First-principles data

crystal, space group, system, theory, remark, result
Ru₂BaBP, I4mm, "(100) surface, 6.0 Å film", DFT-PBEsol, -, density of states N(E) averaged over approximately EF ± 0.2 eV 0.622 states/eV per atom
LuB₂C, Pbam, -, DFT-r2SCAN, -, density of states N(E) averaged over approximately EF ± 0.4 eV 0.169 states/eV per atom
TiHf₄S₁₀, P3̄m1, "neutral Sᵢ, 45-atom cell, from the pure elements", r2SCAN+D3(BJ)-ATM, -, formation energy E_f 1.5 eV
Ni₃Fr₂S₄, Fmmm, -, DFT-r2SCAN, -, heat of formation -0.9 eV/atom
AuMgBa, P4/nmm, -, DFT-HSE06, doubtful: it includes the strain energy of another functional's geometry, heat of formation -0.5 eV/atom
Pt₃CoFe₂, P4/mmm, "Pd_{Pt} (site 3 of 4), 8.33% Pd", DFT-r2SCAN, -, density of states N(E) averaged over approximately EF ± 0.4 eV 0.663 states/eV per atom; spin polarization near EF -54.90 %; total magnetization of the cell 37.31 Bohr magnetons; largest local magnetic moment (spin contribution) 3.179 Bohr magnetons
Zn₂Pt₉Hf, P4/mmm, "Pd_{Pt} (site 3 of 4), 1 in 18", DFT-r2SCAN, -, ΔE_sub 0.1 eV
AuCu₄Co₃Ru, Imm2, -, DFT-r2SCAN, doubtful: the cell and its end members may not have kept one structure, enthalpy of mixing ΔH_mix from the I4/mmm end members RuCu₄Au₄ and RuCo₄Cu₄ 22.19 meV/atom
Al₅P₃Sb₂, Imm2, "neutral Sbᵢ, 50-atom cell, from the pure elements", DFT (LDA), doubtful: it includes the strain energy of another functional's geometry, formation energy E_f 3.4 eV
BaHfP2O8, C2/m, -, DFT-r2SCAN, -, effective mass of electrons 1.11 m_0
Ge5Si, P21, "In substituting for Si, 1 in 4", DFT-r2SCAN, -, lattice parameter a 5.958 Å; cell parameter along the c axis 5.958 Å; mean dopant–neighbour distance over the 4 closest atoms 2.664 Å; relative change in volume per atom 2.459 %
Ga₂Cu₄ZrSc, P6̄m2, -, PET-MAD-S 1.6 (machine-learned potential), -, lowest zone-center optical phonon frequency (negative if imaginary) 104.5 cm-1
rock-salt ZrN, Fm-3m, "Li substituting for Zr, 12.5% Li", mBEEF, -, density of states N(E) averaged over approximately EF ± 0.4 eV 0.255 states/eV per atom
SnCu₈Ge, P422, -, LDA (VWN), doubtful: it includes the strain energy of another functional's geometry, enthalpy of mixing ΔH_mix from the P4/nbm end members Cu₄Ge and Cu₄Sn 16.13 meV/atom
BiInTl₂Br₆, R3, "neutral Hᵢ, 30-atom cell", DFT-PBEsol, -, calculated largest energy gap near the Fermi level 0.679 eV; calculated E_LUMO − E_HOMO 0.220 eV
V₂NiO₆, Amm2, "(010) surface, 10.7 Å film", HSEsol, -, magnetic moment 0.2 Bohr magnetons per atom